Calculated properties

rocksalt KCl(001) slab [Fm-3m], t_film = 15.6 Å by DFT (LDA) → surface energy γ 0.19 J m-2 [experimental value: surface energy = 0.11 J/m² ((001) face, extrapolated to 0 K, cleavage or contact angle)]
wurtzite ZnTe(11-20) slab [P63mc], t_film = 10.7 Å by PET-OMat-S+D3(BJ) (machine-learned potential) → surface energy γ 0.42 J m-2 [experimental value: ZnTe (F-43m): surface energy = 0.56 J/m² ((110) face, fracture energy, fracture experiments)]
InGaAlN3(100) slab [P21], t_film = 14.7 Å by DFT-PBEsol → surface energy γ 1.72 J m-2
orthorhombic CuS(001) slab [Cmcm], t_film = 5.5 Å by DFT-PBE → surface energy γ 0.59 J m-2
TiMnSi2(100) slab [Pmn21], t_film = 5.6 Å by PET-OMat-S (machine-learned potential) → surface energy γ 1.66 J m-2
Al3PAs2(100) slab [I-4m2], t_film = 5.9 Å by DFT-r2SCAN (remark: doubtful: it includes the strain energy of another functional's geometry) → surface energy γ 0.98 J m-2
BiS2(001) slab [C2/m], t_film = 13.2 Å by MACE-MPA-0 (machine-learned potential) → surface energy γ 0.12 J m-2
MgZnSSe [R3m], (11-20) surface, 8.0 Å film by MACE-MPA-0 (machine-learned potential) → surface energy γ 0.39 J m-2